Calculated properties

When a neutral selenium vacancy defect (3-fold site) in Sb₆SSe₄Te₄ [Cm] (30-atom host supercell) is calculated with r²SCAN+D3(BJ), the mean radial shift ⟨Δr⟩ of the defect's first neighbours (negative if inward) is -0.191 Å and the maximum atomic displacement in the host lattice is 0.603 Å.
We ran r²SCAN+D3(BJ) on neutral zirconium on the niobium site in hafnium zirconium niobium sulfide (HfZrNbS₆) [P3m1] (36-atom host supercell) and found that its mean radial shift ⟨Δr⟩ of the defect's first neighbours (negative if inward) is 0.053 Å and its maximum atomic displacement in the host lattice is 0.055 Å.
We ran PBEsol on a neutral indium vacancy defect in InAlCTe [R3m] (28-atom host supercell) and found that its mean radial shift ⟨Δr⟩ of the defect's first neighbours (negative if inward) is 0.418 Å and its maximum atomic displacement in the host lattice is 0.418 Å.
When a neutral phosphorus vacancy defect in cristobalite-type BPO₄ (30-atom host supercell) is calculated with r2SCAN (remark: doubtful: the result may have an error that comes from the set-up or the analysis), the mean radial shift ⟨Δr⟩ of the defect's first neighbours (negative if inward) is -0.233 Å.